Simulation summary

[r²SCAN+rVV10] bare TiN(100), surface Ti atom (bonded to 5 N, and to Si of the adsorbate; level with the adsorbate-free surface's top heavy atom) beside intact adsorbed SiH3, coverage 0.86 per nm²: smallest bonded Ti–N distance = 2.12 angstrom, largest bonded Ti–N distance = 2.15 angstrom, surface–adsorbate Ti–Si bond length = 2.64 angstrom